Calculated properties

According to PET-OMAD-S (machine-learned potential), Ba3Ge2Si2 in Immm (+0.75% equibiaxial strain in (001)) has an energy relative to the unstrained cell of 0.700 meV/atom and a mean in-plane stress, positive in tension of 0.521 GPa. At the HSE06 level, SC16 GaAs in Pa-3 (+0.8% equibiaxial strain in (001)) shows an energy relative to the unstrained cell of 1.192 meV/atom and a mean in-plane stress, positive in tension of 1.123 GPa. According to PET-MAD-S 1.6 (machine-learned potential), WSe3O12 in C2 (-1% uniaxial strain along [001]) has an energy relative to the unstrained cell of 0.854 meV/atom and a uniaxial stress, positive in tension of -2.781 GPa. According to MACE-MPA-0 (machine-learned potential), NbGe2 in I4/mmm (+1.5% equibiaxial strain in (001)) has an energy relative to the unstrained cell of 6.644 meV/atom and a mean in-plane stress, positive in tension of 4.287 GPa. According to PBEsol, Gd2S3-type Y2O3 in Pnma (+1.6% equibiaxial strain in (001), other strain components zero) has an energy relative to the unstrained cell of 7.390 meV/atom and a mean in-plane stress, positive in tension of 5.949 GPa. According to PBEsol, TiNiSi-type TiPtGe (under +1.5% shear between [001] and [100]) has an energy relative to the unstrained cell of 0.964 meV/atom and a shear stress of 1.340 GPa. At the r²SCAN level, a 2D form of CdSn5O6 (biaxially strained in plane by -0.8%) shows an energy relative to the unstrained cell of 1.236 meV/atom and a mean in-plane stress, positive in tension of -0.505 N/m. At the PET-OMat-S (machine-learned potential) level, BaSrZrTaO6 in P4/nmm (under +1.5% shear between [001] and [110]) shows an energy relative to the unstrained cell of 0.566 meV/atom and a shear stress of 0.834 GPa. According to PBEsol, Hf4ZrSnN8 in Amm2 (uniaxially strained by +1.2% along [010]) has an energy relative to the unstrained cell of 2.697 meV/atom and a uniaxial stress, positive in tension of 6.200 GPa. At the PET-MAD-S 1.6 (machine-learned potential) level, CrV3P4 in Pm (+2% equibiaxial strain in (001), other strain components zero) shows an energy relative to the unstrained cell of 10.37 meV/atom and a mean in-plane stress, positive in tension of 6.132 GPa. At the PBEsol level, CsHgNO3Cl2 in P63/mmc (-0.5% equibiaxial strain in (10-10)) shows an energy relative to the unstrained cell of 0.164 meV/atom and a mean in-plane stress, positive in tension of -0.097 GPa. At the MACE-MPA-0 (machine-learned potential) level, Nb4ZnC2As in P-6m2 (+1.5% biaxial strain in the (0001) plane) shows an energy relative to the unstrained cell of 4.930 meV/atom and a mean in-plane stress, positive in tension of 3.523 GPa.